Computed values

Task: estimate the PBEsol result for RbCsTl2BrCl3 (Pm).
Answer: E_form -1.45 eV atom⁻¹